Calculated properties

Task: estimate the HSE06 result for the H(i)–V(Hf) pair in HZO [Pc, #7] (an ordered alloy) (remark: v_Hf can rearrange into a lower defect).
Answer: E_bind (positive means attraction) for E_F = E_v + E_g/2 2.26 eV

Q: What does r²SCAN give for calcium indate [Fd-3m, #227]?
A: The closest In–O contact distance is 2.20 Å and the closest Ca–O contact distance is 2.23 Å.

Task: estimate the RPA+ on r²SCAN's orbitals result for Ar diffusing interstitially in bixbyite yttrium oxide (q=0) (remark: this method missed its lab check).
Answer: 3D migration barrier 1.88 eV

Q: What does HSE06 give for interstitial Sn in MgSnSb2 [I-42d] (remark: further charges may be stable)?
A: The (2+/+) thermodynamic transition level above the valence band edge is 0.64 eV, the (2+/+) thermodynamic transition level below the conduction band edge is 0.38 eV, the (+/0) thermodynamic transition level above the valence band edge is 0.79 eV and the (+/0) thermodynamic transition level below the conduction band edge is 0.24 eV.

Task: estimate the r²SCAN+rVV10 with HSE06 band edges result for the H(i) defect in titanium trisulfide [P2_1/m, #11] (in the growth that favours it most).
Answer: defect formation energy ΔH_D,q (q = +1, E_F = E_V) 0.82 eV and defect formation energy ΔH_D,q (q = 0, E_F = E_V) 1.82 eV

Task: estimate the r²SCAN with HSE06 band edges result for Zn on Sc's site in Sc2S3 [Fddd] (site 16g at 0.12 0.12 0.04) (remark: further charges may be stable).
Answer: (+/-) thermodynamic transition level above the valence band edge 0.36 eV and (+/-) thermodynamic transition level below the conduction band edge 1.63 eV

Q: What does r²SCAN give for a configurationally random alloy of SrZr0.25Sn0.75O3 [I4/mcm, #140] (remark: The cell didn't keep the structure that is given, since the atoms of one kind of site moved 0.32 Å together, so its values are those of a distorted form)?
A: The avg. interatomic distance for bonded Zr–O pairs is 2.08 Å and the avg. interatomic distance for bonded Sn–O pairs is 2.06 Å.

Q: What does r²SCAN give for Co-vacancy-assisted migration of Co-site Sn in fluorite-type cobalt disilicide [Fm-3m, #225] (remark: In r2SCAN the search met a form with two or more host atoms on other elements' sites, 1.5 eV under the path's top)?
A: The 3D migration barrier is 3.12 eV.

Task: estimate the CCSD(T) embedded in RPA+ result for Zn migration by the interstitial mechanism in MgO (rock-salt, charge 0) (remark: this method missed its lab check).
Answer: 3D migration barrier 0.96 eV

Q: What does r²SCAN give for Ca6Ag16N(211) surface [Im-3m, #229] (terminated by half a layer of Ca2Ag2 over 2 Ag)?
A: The shift of the outer Ca atoms toward the vacuum, relative to the slab midplane is -0.29 Å and the shift of the outer Ag atoms toward the vacuum, relative to the slab midplane is -0.08 Å.

Task: estimate the HSE06 result for the Co(Ba) defect in tetragonal barium titanate (remark: further charges may be stable; By its imaginary polar vibration the perfect crystal would distort at 0 K, and these numbers are for the undistorted form).
Answer: (3+/+) thermodynamic transition level above the valence band edge 0.10 eV, (3+/+) thermodynamic transition level below the conduction band edge 3.25 eV, (+/0) thermodynamic transition level above the valence band edge 1.48 eV and (+/0) thermodynamic transition level below the conduction band edge 1.87 eV

Q: What does HSE06 give for Hf-vacancy-assisted migration of Hf-site Nb in monoclinic hafnium oxide [P2_1/c, #14] (q=-3)?
A: The migration barrier along [0 0 1] is 3.36 eV and the highest saddle-point energy for solute jumps is 3.36 eV.

Q: What does r²SCAN give for a configurationally random alloy of Zn0.25Mg0.75Al2O4 [Fd-3m, #227]?
A: The formation energy from the elements is -3.17 eV/atom.

Q: What does HSE06 give for Zn migration by the interstitial mechanism in GeO2 [P42/mnm] (rutile, charge +2)?
A: The migration barrier along [0 0 1] is 0.06 eV.

Task: estimate the HSE06 result for the v(Zn) defect in AgZnVO4 [I-4, #82] (remark: further charges may be stable).
Answer: (0/-) thermodynamic transition level above the valence band edge 0.63 eV, (0/-) thermodynamic transition level below the conduction band edge 3.14 eV, (-/2-) thermodynamic transition level above the valence band edge 1.56 eV and (-/2-) thermodynamic transition level below the conduction band edge 2.20 eV

Task: estimate the r²SCAN with HSE06 band edges result for the S(i) defect in Zn4P6N12S [I-43m, #217].
Answer: number of singly occupied orbitals in the +2 charge state 2, number of singly occupied orbitals in the +1 charge state 1, number of singly occupied orbitals in the 0 charge state 0.00, number of singly occupied orbitals in the -1 charge state 1 and number of singly occupied orbitals in the -2 charge state 0.00